DFT results

Q: What does GGA-PBEsol give for TiAgB in P-3m1?
A: The density of states N(E) averaged over approximately E_F ± 0.2 eV is 0.529 states/eV per atom.

Q: What does SOGGA give for Zr3Se2Te4 in P-3m1?
A: The density of states N(E) averaged over approximately E_F ± 0.2 eV is 0.303 states/eV per atom.

Task: estimate the r²SCAN result for W3Ru2Ni in P4/mmm.
Answer: density of states N(E) averaged over approximately E_F ± 0.2 eV 0.879 states/eV per atom

Q: What does HSE12s+SOC give for GaPbBi2 in Fm-3m (remark: doubtful)?
A: The density of states N(E) averaged over approximately E_F ± 0.2 eV is 0.489 states/eV per atom and the ⟨v_F⟩ is 9.151 10⁵ m/s.

Q: What does MS2 give for Ag3Cd in Pm-3m (on the lattice of Ag3In)?
A: The density of states N(E) averaged over approximately E_F ± 0.2 eV is 0.275 states/eV per atom.

Q: What does r²SCAN give for LuFe2CoC in P4/mmm (remark: doubtful: two programs disagree under PBEsol)?
A: The density of states N(E) averaged over approximately E_F ± 0.2 eV is 0.811 states/eV per atom.

Q: What does r2SCAN-L give for Zr3Nb3Ir2 in Pmm2?
A: The density of states N(E) averaged over approximately E_F ± 0.2 eV is 0.869 states/eV per atom.

Task: estimate the r²SCAN result for Mn2Ru5Co in P3m1 (on the lattice of Mn2Fe5Co).
Answer: density of states N(E) averaged over approximately E_F ± 0.2 eV 0.779 states/eV per atom